{"formula": "TlCaVBr6", "sg": "C2/c", "xc": "r²SCAN+U+rVV10", "centroid of the occupied Br 4p PDOS (E_VBM = 0) [eV]": -2.02}
{"formula": "NaMnInBr4", "sg": "P21/m", "xc": "r²SCAN+U+rVV10", "centroid of the occupied Br 4p PDOS (E_VBM = 0) [eV]": -2.20}
{"formula": "MnSb4SeS6", "sg": "C2/m", "xc": "r²SCAN+rVV10", "centroid of the occupied Se 4p PDOS (E_VBM = 0) [eV]": -2.55, "n(S 3p) per atom summed over filled states": 4.7, "centroid of the occupied S 3p PDOS (E_VBM = 0) [eV]": -3.33}
{"formula": "Tl2Hg2Se2S", "sg": "P-1", "xc": "r²SCAN+rVV10", "centroid of the occupied Se 4p PDOS (E_VBM = 0) [eV]": -2.13, "n(S 3p) per atom summed over filled states": 4.8, "centroid of the occupied S 3p PDOS (E_VBM = 0) [eV]": -2.37}
{"formula": "Tl3Br2Cl", "sg": "Immm", "xc": "r²SCAN+rVV10", "centroid of the occupied Cl 3p PDOS (E_VBM = 0) [eV]": -2.40}
{"formula": "K2AgU2Se6", "sg": "C2/m", "xc": "r²SCAN+rVV10", "centroid of the occupied U 5f PDOS (E_VBM = 0) [eV]": -1.16, "n(Se 4p) per atom summed over filled states": 4.5, "centroid of the occupied Se 4p PDOS (E_VBM = 0) [eV]": -2.52}
{"formula": "Ag2CdSiSe3S", "sg": "Cm", "xc": "r²SCAN+rVV10", "centroid of the occupied Se 4p PDOS (E_VBM = 0) [eV]": -3.00, "n(S 3p) per atom summed over filled states": 4.9, "centroid of the occupied S 3p PDOS (E_VBM = 0) [eV]": -3.57}
{"formula": "LiCdInCl6", "sg": "P-31c", "xc": "r²SCAN", "centroid of the occupied Cl 3p PDOS (E_VBM = 0) [eV]": -1.35}
{"formula": "LaCuSnSe2S", "sg": "Cmcm", "xc": "r²SCAN", "centroid of the occupied Sn 5s PDOS (E_VBM = 0) [eV]": -5.89, "n(Sn 5p) per atom summed over filled states": 1.5, "n(Se 4p) per atom summed over filled states": 4.6, "centroid of the occupied Se 4p PDOS (E_VBM = 0) [eV]": -2.62, "n(S 3p) per atom summed over filled states": 4.8, "centroid of the occupied S 3p PDOS (E_VBM = 0) [eV]": -2.98}
{"formula": "La2PH3", "sg": "P-3m1", "xc": "r²SCAN", "centroid of the occupied H 1s PDOS (E_VBM = 0) [eV]": -2.87}
{"formula": "Ba2LuInS5", "sg": "Cmc21", "xc": "r²SCAN+rVV10", "centroid of the occupied In 5s PDOS (E_VBM = 0) [eV]": -6.22, "n(In 5p) per atom summed over filled states": 1.6, "n(S 3p) per atom summed over filled states": 5.0, "centroid of the occupied S 3p PDOS (E_VBM = 0) [eV]": -1.58}
{"formula": "KTlBe2Cl6", "sg": "C2/c", "xc": "r²SCAN+rVV10", "centroid of the occupied Cl 3p PDOS (E_VBM = 0) [eV]": -1.81}
{"formula": "Na2CeTiCl8", "sg": "P2/m", "xc": "r²SCAN+U+rVV10", "centroid of the occupied Cl 3p PDOS (E_VBM = 0) [eV]": -3.79}
{"formula": "RbTlTcCl6", "sg": "P-31c", "xc": "r²SCAN+rVV10", "centroid of the occupied Tc 4d PDOS (E_VBM = 0) [eV]": -2.86, "n(Cl 3p) per atom summed over filled states": 5.4, "centroid of the occupied Cl 3p PDOS (E_VBM = 0) [eV]": -2.14}
{"formula": "La2Te2S", "sg": "Ibam", "xc": "r²SCAN+rVV10", "centroid of the occupied Te 5p PDOS (E_VBM = 0) [eV]": -1.82, "n(S 3p) per atom summed over filled states": 4.6, "centroid of the occupied S 3p PDOS (E_VBM = 0) [eV]": -2.61}
{"formula": "SrGdAgSe2S", "sg": "Cmcm", "xc": "r²SCAN+rVV10", "centroid of the occupied Se 4p PDOS (E_VBM = 0) [eV]": -2.02, "n(S 3p) per atom summed over filled states": 5.0, "centroid of the occupied S 3p PDOS (E_VBM = 0) [eV]": -2.83}
{"formula": "Ac6CdGe2S14", "sg": "P3", "xc": "r²SCAN+rVV10", "centroid of the occupied Ge 4s PDOS (E_VBM = 0) [eV]": -9.74, "n(Ge 4p) per atom summed over filled states": 2.2, "n(S 3p) per atom summed over filled states": 4.6, "centroid of the occupied S 3p PDOS (E_VBM = 0) [eV]": -1.83}
{"formula": "Rb4NpI7", "sg": "C2/m", "xc": "r²SCAN+U", "centroid of the occupied I 5p PDOS (E_VBM = 0) [eV]": -1.30}
{"formula": "RbTl2CdBr5", "sg": "I4/mcm", "xc": "r²SCAN+rVV10", "centroid of the occupied Cd 4d PDOS (E_VBM = 0) [eV]": -7.91, "n(Br 4p) per atom summed over filled states": 5.5, "centroid of the occupied Br 4p PDOS (E_VBM = 0) [eV]": -1.77}
{"formula": "K3LaSb2Te6", "sg": "C2/m", "xc": "r²SCAN+rVV10", "centroid of the occupied Sb 5s PDOS (E_VBM = 0) [eV]": -8.16, "n(Sb 5p) per atom summed over filled states": 2.6, "n(Te 5s) per atom summed over filled states": 1.8, "centroid of the occupied Te 5s PDOS (E_VBM = 0) [eV]": -10.14, "n(Te 5p) per atom summed over filled states": 4.7, "centroid of the occupied Te 5p PDOS (E_VBM = 0) [eV]": -1.53}
{"formula": "SnHCl3", "sg": "P21/c", "xc": "r²SCAN+rVV10", "centroid of the occupied Cl 3p PDOS (E_VBM = 0) [eV]": -2.34}
{"formula": "Ca3Pa2MgAs6", "sg": "C2/m", "xc": "r²SCAN+rVV10", "centroid of the occupied As 4p PDOS (E_VBM = 0) [eV]": -1.35}
{"formula": "Na3InAs2", "sg": "P21/c", "xc": "r²SCAN", "centroid of the occupied As 4p PDOS (E_VBM = 0) [eV]": -1.59}
{"formula": "RbLuGeSe3", "sg": "P21/m", "xc": "r²SCAN+rVV10", "centroid of the occupied Ge 4s PDOS (E_VBM = 0) [eV]": -7.31, "n(Ge 4p) per atom summed over filled states": 2.2, "n(Se 4p) per atom summed over filled states": 4.7, "centroid of the occupied Se 4p PDOS (E_VBM = 0) [eV]": -2.36}